A surface Cu atom (bonded to 9 Cu, and to Al of the adsorbate; level with the adsorbate-free surface's top heavy atom; one of 3 alike) beside intact adsorbed AlMe on clean Cu(111) (surface coverage 1.14 nm⁻²) was studied in r2SCAN ΔSCF on r2SCAN+rVV10 geometries (remark: its lab check passed, but had no case like this), where its Cu 2p3/2 core-level binding energy (CLBE, Fermi-level reference, aligned to one measured peak) equals 932.97 eV, its Cu 2p3/2 CLS relative to the substrate component equals 0.17 eV, its Cu 2p3/2 CLS in the initial-state approximation, relative to the substrate peak equals 0.21 eV and its Cu 2p3/2 final-state shift vs. the substrate line equals -0.04 eV.